## GaN, Mn–B complex (Mn_Ga–B_Ga), charge 0, spin 2, about C1 symmetry, nucleus: Ga with 4 N at 1.95 to 1.96 Å, 3.18 Å from the atom with the most spin
DFT-HSE06 results
remark: the sign means little, as η is near 1
⁶⁹Ga nuclear quadrupole coupling eQV_zz/h: 1.46 MHz
η_EFG: 0.90